Calculated properties

Task: estimate the OFR2 result for ScV3O6 [R3] (remark: doubtful: it includes the strain energy of another functional's geometry).
Answer: energy of formation -2.7 eV/atom

Task: estimate the AM05 result for V2Co3 [I4/mmm] (4 GPa).
Answer: theoretical band gap 0.0 eV

Task: estimate the DFT-LDA result for ScSH [P-6m2].
Answer: energy of formation -1.7 eV/atom

Task: estimate the vdW-DF-C09 result for YSi2NbO8 [I-4].
Answer: theoretical smallest direct gap 2.643 eV

Task: estimate the DFT (PBEsol) result for BaMgCu2P2 [P-3m1] (-1% biaxial strain in the (11-20) plane).
Answer: volume 18 Å³/atom

Task: estimate the HSE06 hybrid DFT result for MgYAu2 [Fm-3m].
Answer: energy of formation -0.8 eV/atom

Q: What does DFT (PBEsol) give for B2PAs [Pmc2_1] ((001) biaxial strain, ε_∥ = +2.4%, ε_⊥ = 0)?
A: The energy relative to the unstrained cell is 18.33 meV/atom and the mean in-plane stress, positive in tension is 9.285 GPa.

Q: What does rMS-RPBEl give for PdNiCuAl [I-4m2]?
A: The volume is 13 Å³/atom.